Computed values

formula & symmetry & case & method & vacuum work function [eV] \\
\hline
ordered TaAs$_{0.5}$P$_{0.5}$ & Imm2 & (010)-oriented surface, 6.8 Å thick layer & r2SCAN & 4.86 \\
Ni-Sn compound Ni$_{3}$Sn & Pmmn & (100)-oriented surface, 6.3 Å thick layer & r2SCAN & 4.81 \\
PdHg & - & (110) film, about 11 Å thick, with In for the outermost Hg & LDA & 4.74 \\
Fe-Ni compound Fe$_{3}$Ni$_{2}$ & C2/m & (100)-oriented surface, 5.7 Å thick layer & AM05 & 4.18 \\